Calculated properties

| formula | system | theory | remark | defect level (+1/0) measured from the valence band edge of monoclinic HfO2 [eV] | ε(+1/0) below the conduction band minimum of monoclinic HfO2 [eV] | thermodynamic charge-state transition energy (+1/0) measured from the valence band top of amorphous SiO2 [eV] | EC − Et (+1/0, a-SiO2) [eV] | defect level (0/-1) measured from the valence band edge of monoclinic HfO2 [eV] | ε(0/-1) below the conduction band minimum of monoclinic HfO2 [eV] |
|---|---|---|---|---|---|---|---|---|---|
| interstitial H near the interface of monoclinic HfO2(001) on amorphous SiO2 | 1.5 Å into the amorphous SiO2 from interface 1, bonded to 1 O at charge +1, bonded to 1 Hf + 1 Si at charge -1 | hybrid DFT (HSE06) | one site in one model; a metastable level; the H stays a proton, with its electrons on the stack's own atoms; this method missed its lab check | 5.27 | 0.41 | 5.81 | 1.66 | 2.83 | 2.85 |